Calculated properties

At the r2SCAN with semicore states level, an In atom (bonded to 5 O at 2.06 to 2.30 Å) (the lower in coupling of 2 such) in amorphous In-Zn oxide (In:Zn = 5:1) (defect-free, quenched sample 5) (remark: such values missed their lab check, which had only other elements; a learned potential made the glass) shows a ¹¹⁵In quadrupolar coupling constant C_Q of -253 MHz.

At the HSE06 level, carbon replacing oxygen paired with calcium replacing aluminum in α-Al$_2$O$_3$ (R-3c) (most stable configuration of each charge state) (remark: the supercell may bias an open shell's anisotropy; not checked against measurements) shows a lowest of the three principal elastic dipole components, charge -1, Fermi level pinned to the VBM (positive = lattice dilation) of 18.3 eV, a P$_2$ (principal elastic dipole components ordered P$_1$ ≤ P$_2$ ≤ P$_3$, positive = expansive), q = -1, E$_F$ = E$_{VBM}$ of 30.1 eV and a largest eigenvalue of the defect force-dipole tensor at charge -1, with the Fermi level at the valence band edge (positive when the defect expands the lattice) of 38.6 eV.